We ran DFT (r2SCAN) on GaAsO3 in Pcca and found that its electrons per atom (filled shells, Ga 4s) is 0.5, its band centre from the valence band top (filled shells, Ga 4s) is -6.64 eV, its electrons per atom (filled shells, Ga 4p) is 0.8, its band centre from the valence band top (filled shells, Ga 4p) is -4.45 eV, its electrons per atom (filled shells, As 4s) is 1.5 and its band centre from the valence band top (filled shells, As 4s) is -7.82 eV.

When olivine Li2ZnBr4 is calculated with DFT (r2SCAN), the electrons per atom (filled shells, Zn 3d) is 10, the band centre from the valence band top (filled shells, Zn 3d) is -5.36 eV, the electrons per atom (filled shells, Br 4p) is 5.7 and the band centre from the valence band top (filled shells, Br 4p) is -1.32 eV.

When Cs2HgF in C2/m is calculated with r2SCAN+rVV10, the electrons per atom (filled shells, Cs 5p) is 6.0, the band centre from the Fermi level (filled shells, Cs 5p) is -10.54 eV, the electrons per atom (filled shells, Hg 5d) is 10, the band centre from the Fermi level (filled shells, Hg 5d) is -7.67 eV, the electrons per atom (filled shells, F 2p) is 5.9 and the band centre from the Fermi level (filled shells, F 2p) is -5.47 eV.

When Nb2PtSn in P4/mmm is calculated with DFT (r2SCAN), the electrons per atom (filled shells, Sn 5p) is 2.8 and the band centre from the Fermi level (filled shells, Sn 5p) is -3.95 eV.

We ran r2SCAN+rVV10 on C16H19I3N2 in C2/m and found that its electrons per atom (filled shells, C 2p) is 2.8, its band centre from the valence band top (filled shells, C 2p) is -5.75 eV, its electrons per atom (filled shells, H 1s) is 0.7, its band centre from the valence band top (filled shells, H 1s) is -6.37 eV, its electrons per atom (filled shells, N 2p) is 2.8 and its band centre from the valence band top (filled shells, N 2p) is -5.95 eV.

When La2CoGe3 in Fmmm is calculated with DFT (r2SCAN), the electrons per atom (filled shells, Ge 4s) is 1.3, the band centre from the Fermi level (filled shells, Ge 4s) is -8.78 eV, the electrons per atom (filled shells, Ge 4p) is 2.9 and the band centre from the Fermi level (filled shells, Ge 4p) is -2.80 eV.

When SrCeZn4 in Imm2 is calculated with DFT (r2SCAN), the electrons per atom (filled shells, Ce 5d) is 3.0, the band centre from the Fermi level (filled shells, Ce 5d) is -1.76 eV, the electrons per atom (filled shells, Ce 4f) is 1.2, the band centre from the Fermi level (filled shells, Ce 4f) is -0.36 eV, the electrons per atom (filled shells, Zn 3d) is 10 and the band centre from the Fermi level (filled shells, Zn 3d) is -7.23 eV.

We ran DFT (r2SCAN) on Nb2Be17 in R-3m and found that its electrons per atom (filled shells, Nb 4d) is 4.1 and its band centre from the Fermi level (filled shells, Nb 4d) is -2.46 eV.

We ran DFT (r2SCAN) on ZrRh2 in Pnma and found that its electrons per atom (filled shells, Zr 4d) is 2.8, its band centre from the Fermi level (filled shells, Zr 4d) is -2.96 eV, its electrons per atom (filled shells, Rh 4d) is 8.3 and its band centre from the Fermi level (filled shells, Rh 4d) is -2.56 eV.

We ran DFT (r2SCAN) on CaLaIn2 in P4/mmm and found that its electrons per atom (filled shells, In 5p) is 2.3 and its band centre from the Fermi level (filled shells, In 5p) is -1.54 eV.

We ran DFT (r2SCAN) on Zn2(TeO3)F2 in Pnma and found that its electrons per atom (filled shells, Zn 3d) is 9.9, its band centre from the valence band top (filled shells, Zn 3d) is -3.96 eV, its electrons per atom (filled shells, Te 5s) is 1.4, its band centre from the valence band top (filled shells, Te 5s) is -7.72 eV, its electrons per atom (filled shells, Te 5p) is 1.9 and its band centre from the valence band top (filled shells, Te 5p) is -4.03 eV.

When NpBr4F in I4/m is calculated with r2SCAN+rVV10, the electrons per atom (filled shells, F 2p) is 5.4 and the band centre from the valence band top (filled shells, F 2p) is -5.09 eV.

When NiPd(BO3)2 in R-3 is calculated with r2SCAN+U, the electrons per atom (filled shells, O 2p) is 4.9 and the band centre from the valence band top (filled shells, O 2p) is -3.61 eV.

When CsNaFeO3 in Cmcm is calculated with r2SCAN+U, the electrons per atom (filled shells, Cs 5p) is 5.9, the band centre from the valence band top (filled shells, Cs 5p) is -7.32 eV, the electrons per atom (filled shells, Fe 3d) is 5.7, the band centre from the valence band top (filled shells, Fe 3d) is -5.11 eV, the electrons per atom (filled shells, O 2p) is 5.1 and the band centre from the valence band top (filled shells, O 2p) is -2.48 eV.

We ran r2SCAN+rVV10 on rock-salt CsCl in Fm-3m and found that its electrons per atom (filled shells, Cs 5p) is 6.0, its band centre from the valence band top (filled shells, Cs 5p) is -5.80 eV, its electrons per atom (filled shells, Cl 3p) is 5.8 and its band centre from the valence band top (filled shells, Cl 3p) is -0.26 eV.

We ran DFT (r2SCAN) on TlHg2InF8 in P-1 and found that its electrons per atom (filled shells, In 5s) is 0.4, its band centre from the valence band top (filled shells, In 5s) is -6.05 eV, its electrons per atom (filled shells, In 5p) is 0.5, its band centre from the valence band top (filled shells, In 5p) is -4.39 eV, its electrons per atom (filled shells, F 2p) is 5.6 and its band centre from the valence band top (filled shells, F 2p) is -3.54 eV.

When SrRh2Bi2 in P21/m is calculated with DFT (r2SCAN), the electrons per atom (filled shells, Rh 4d) is 8.6, the band centre from the Fermi level (filled shells, Rh 4d) is -2.12 eV, the electrons per atom (filled shells, Bi 6s) is 1.7, the band centre from the Fermi level (filled shells, Bi 6s) is -11.40 eV, the electrons per atom (filled shells, Bi 6p) is 3.5 and the band centre from the Fermi level (filled shells, Bi 6p) is -3.34 eV.

We ran r2SCAN+rVV10 on La8As3Se4 in C2/m and found that its electrons per atom (filled shells, La 5d) is 2.0, its electrons per atom (filled shells, La 4f) is 0.2, its band centre from the Fermi level (filled shells, La 4f) is -2.24 eV, its electrons per atom (filled shells, As 4s) is 1.5, its band centre from the Fermi level (filled shells, As 4s) is -10.51 eV and its electrons per atom (filled shells, As 4p) is 3.7.

When quaternary Heusler MnCoNiSn in F-43m is calculated with DFT (r2SCAN), the electrons per atom (filled shells, Sn 5s) is 1.4, the band centre from the Fermi level (filled shells, Sn 5s) is -9.07 eV, the electrons per atom (filled shells, Sn 5p) is 3.4 and the band centre from the Fermi level (filled shells, Sn 5p) is -4.48 eV.

We ran DFT (r2SCAN) on K5CdF8 in I-4 and found that its electrons per atom (filled shells, K 3p) is 6.0, its band centre from the Fermi level (filled shells, K 3p) is -9.92 eV, its electrons per atom (filled shells, Cd 4d) is 10, its band centre from the Fermi level (filled shells, Cd 4d) is -4.79 eV, its electrons per atom (filled shells, F 2p) is 5.7 and its band centre from the Fermi level (filled shells, F 2p) is -1.10 eV.

We ran DFT (r2SCAN) on ZrVMo in Imma and found that its electrons per atom (filled shells, Zr 4d) is 3.0, its band centre from the Fermi level (filled shells, Zr 4d) is -1.36 eV, its electrons per atom (filled shells, V 3d) is 3.8, its band centre from the Fermi level (filled shells, V 3d) is -1.23 eV, its electrons per atom (filled shells, Mo 4d) is 5.4 and its band centre from the Fermi level (filled shells, Mo 4d) is -1.92 eV.

We ran r2SCAN+U on Ba2Cu2AlF11 in P32 and found that its electrons per atom (filled shells, F 2p) is 5.7 and its band centre from the valence band top (filled shells, F 2p) is -2.42 eV.

We ran DFT (r2SCAN) on Zr4InC2P in P-6m2 and found that its electrons per atom (filled shells, Zr 4d) is 2.9, its electrons per atom (filled shells, In 5s) is 1.2, its band centre from the Fermi level (filled shells, In 5s) is -5.11 eV, its electrons per atom (filled shells, In 5p) is 2.2, its band centre from the Fermi level (filled shells, In 5p) is -2.02 eV and its electrons per atom (filled shells, C 2p) is 3.3.

We ran r2SCAN+rVV10 on Bi2Ge3Te6 in R3m and found that its electrons per atom (filled shells, Bi 6s) is 2.0, its band centre from the Fermi level (filled shells, Bi 6s) is -11.83 eV, its electrons per atom (filled shells, Bi 6p) is 2.7, its electrons per atom (filled shells, Ge 4s) is 1.8, its band centre from the Fermi level (filled shells, Ge 4s) is -7.89 eV and its electrons per atom (filled shells, Ge 4p) is 2.3.

When Y6GeSb2Se3 in C2/m is calculated with r2SCAN+rVV10, the electrons per atom (filled shells, Y 4d) is 2.0, the electrons per atom (filled shells, Ge 4s) is 1.3, the band centre from the Fermi level (filled shells, Ge 4s) is -8.41 eV, the electrons per atom (filled shells, Ge 4p) is 3.3, the band centre from the Fermi level (filled shells, Ge 4p) is -1.97 eV and the electrons per atom (filled shells, Sb 5s) is 1.5.

When MgZrIr2 in P4/mmm is calculated with DFT (r2SCAN), the electrons per atom (filled shells, Zr 4d) is 3.0, the band centre from the Fermi level (filled shells, Zr 4d) is -3.59 eV, the electrons per atom (filled shells, Ir 5d) is 8.2 and the band centre from the Fermi level (filled shells, Ir 5d) is -3.13 eV.

We ran DFT (r2SCAN) on Sc3CuSn3 in C2/m and found that its electrons per atom (filled shells, Sc 3d) is 1.9, its band centre from the Fermi level (filled shells, Sc 3d) is -1.66 eV, its electrons per atom (filled shells, Cu 3d) is 9.7, its band centre from the Fermi level (filled shells, Cu 3d) is -3.59 eV, its electrons per atom (filled shells, Sn 5s) is 1.4 and its band centre from the Fermi level (filled shells, Sn 5s) is -7.87 eV.

When LiP5 in Pna21 is calculated with DFT (r2SCAN), the electrons per atom (filled shells, P 3p) is 3.4 and the band centre from the valence band top (filled shells, P 3p) is -3.73 eV.

We ran DFT (r2SCAN) on LaIrIn4Ga in P4/mmm and found that its electrons per atom (filled shells, La 5d) is 2.5, its band centre from the Fermi level (filled shells, La 5d) is -2.48 eV, its electrons per atom (filled shells, La 4f) is 0.2, its band centre from the Fermi level (filled shells, La 4f) is -1.27 eV, its electrons per atom (filled shells, Ir 5d) is 8.1 and its band centre from the Fermi level (filled shells, Ir 5d) is -2.69 eV.

When CaMgRhGe2 in I-4m2 is calculated with DFT (r2SCAN), the electrons per atom (filled shells, Rh 4d) is 8.6, the band centre from the Fermi level (filled shells, Rh 4d) is -2.27 eV, the electrons per atom (filled shells, Ge 4s) is 1.5, the band centre from the Fermi level (filled shells, Ge 4s) is -8.86 eV, the electrons per atom (filled shells, Ge 4p) is 3.5 and the band centre from the Fermi level (filled shells, Ge 4p) is -2.78 eV.

When Ti4Rh15Sn in P4/mmm is calculated with DFT (r2SCAN), the electrons per atom (filled shells, Ti 3d) is 2.7, the band centre from the Fermi level (filled shells, Ti 3d) is -2.38 eV, the electrons per atom (filled shells, Rh 4d) is 8.2, the band centre from the Fermi level (filled shells, Rh 4d) is -2.78 eV, the electrons per atom (filled shells, Sn 5s) is 1.4 and the band centre from the Fermi level (filled shells, Sn 5s) is -8.04 eV.

When La3Pd3Ga8 in Immm is calculated with DFT (r2SCAN), the electrons per atom (filled shells, La 5d) is 2.1, the band centre from the Fermi level (filled shells, La 5d) is -2.69 eV, the electrons per atom (filled shells, La 4f) is 0.2, the band centre from the Fermi level (filled shells, La 4f) is -1.90 eV, the electrons per atom (filled shells, Pd 4d) is 9.2 and the band centre from the Fermi level (filled shells, Pd 4d) is -3.36 eV.